Crystal  System  Theory  Remark  Result
vitreous HfO2  one Kr atom, at the saddle point of the hop through one cell's limiting aperture, a ring window of 6 Hf and 6 O atoms, centered 0.78 Å from the closest atom of the undeformed glass, nearest contact Kr–O 2.44 Å  r2SCAN+rVV10  a learned potential made the glass; bonds of the glass change; a lower path may be missing  Bader atomic charge Q(Kr) 0.06 e; largest shift in position of a host atom 1.95 Å; ΔE_strain of the amorphous host 4.44 eV
aqueous reaction HF + H4O7Si4 (SMILES O[Si]12O[SiH]3O[SiH](O[SiH](O3)O1)O2) → H3FO6Si4 (SMILES F[Si]12O[SiH]3O[SiH](O[SiH](O3)O1)O2) + H2O  solutes in molecular (undissociated) form, 1 M in pure water, implicit solvation only  PBE0-D3(BJ)/SMD//B3LYP-D4  checked against only a few measurements; the continuum hydrates HF too weakly  reaction Gibbs energy ΔrG at 25 °C -16.5 kJ/mol
Al(hfac) adsorbed on Al-terminated θ-CuAl2(001)  hfac: hexafluoroacetylacetonate  RPBE//rev-vdW-DF2  the same calculation in rev-vdW-DF2 missed its lab check  E_form (ref. Al(s), H2O(g), CH4(g), HF(g), H2(g)) 10.14 eV
splitting of SiCl3CH3* into co-products CH3* and SiCl3* on the (111) face of iridium  -  optB88-vdW//rev-vdW-DF2  not checked against measurements  reaction energy with each species adsorbed separately -0.99 eV
dissociation step HCl(a) → Cl(a) + H(a) on the C49-TiSi2(021) slab terminated by Si (bulk cell a < c < b)  -  harmonic transition-state theory on optB88-vdW//rev-vdW-DF2  the same calculation in rev-vdW-DF2 missed its lab check on barriers  lg(k_fwd/s⁻¹) at 200 °C 11.6; lg(k_fwd/s⁻¹) at 300 °C 11.6; lg(k_fwd/s⁻¹) at 400 °C 11.6; log10 of the reverse rate coefficient in s⁻¹ per surface site at 300 °C, for unit coverages of the reacting species -1.2; log10 of the reaction probability per incident gas molecule at 300 °C -0.5
initially clean (10-10) surface of AlN after 1.1 N per nm² have each been replaced by 3 F  surface area of 0.93 nm² per cell  r2SCAN+rVV10  -  Q_Bader (mean, before modification) of surface Al that ends up bonded to 1 added F 2.47 e; mean net atomic charge (Bader) after modification, surface Al with 1 added F neighbours 2.53 e; starting mean length of the surviving Al–N back bonds at surface Al to which 1 added F will be bonded 1.861 Å; average backbond length to N after the modification for surface Al bound to 1 of the added F (intact backbonds only) 1.879 Å
amorphous In-Ga-Zn-O (In:Ga:Zn = 2:1:1)  In atom (bonded to 6 O; 2.63 Å from the defect) at interstitial H (charge -1; as a hydroxyl; nearest metals In at 2.6 Å, Zn at 2.6 Å, In at 2.6 Å, In at 2.6 Å and Zn at 2.7 Å)  LAK on r2SCAN geometries  such values missed their lab check, which had only other elements; a learned potential made the glass; it may ionize in a larger cell; metals trap two of the electrons, and in HSE06 such forms are almost never as stable as charge +1  ¹¹⁵In quadrupolar coupling constant C_Q -222 MHz
non-crystalline Ga-Zn oxide of metal composition Ga:Zn = 5:1  Ga atom (neighbours O at 1.81, 1.82, 1.83 and 1.92 Å; nearest metal Ga at 2.87 Å; 3.07 Å from the defect) at an O vacancy (charge +1; the missing O was bonded to 2 Ga and 1 Zn; nearest metals Ga at 1.9 Å, Ga at 1.9 Å, Zn at 2.6 Å, Ga at 3.1 Å and Ga at 3.3 Å)  HSE06 on r2SCAN geometries  a learned potential made the glass; this form is never the stable one in HSE06  local s spin magnetization inside the PAW sphere -0.002 electrons; on-site p spin magnetisation within the PAW radius -0.003 electrons; net spin of d character in the atom's projector augmented-wave sphere 0.000 electrons